First-principles data

Within BEEF-vdW (Quantum ESPRESSO), O2 on a Re monolayer on W(110) under -4.8% strain with 3/4 ML of preadsorbed O (remark: may be unconverged) is found to have a work function before O2 arrives of 6.49 eV. Within r²SCAN, substitutional B on Si site 2 of plane 4, with 4 Si nearest neighbors, in sample 20 of an amorphous Ti0.50Si0.50 contact to Si is found to have a volume added by the dopant of -10.4 Å³, an energy left once the dopant is taken out of 0.00076 eV and a volume change left once the dopant is taken out, in size of 0.40 Å³. Within a tunnelling model on HSE06+SOC, arsenic replacing silicon at site 1 (surrounded by 1 Ge and 3 Si) in atomic layer 4 of sample 2 of an amorphous Ti0.50(Si,Ge)0.50 contact on Si0.5Ge0.5 is found to have a log10 of the contact resistivity in Ω cm² of -9.42. substitutional Sb on Si site 1 of plane 3, with 4 Si nearest neighbors, in sample 7 of an amorphous Ti0.50Si0.50 contact to Si was studied in PET-MAD (a learned potential, unrelaxed), where its segregation energy from the bulk equals 0.436 eV.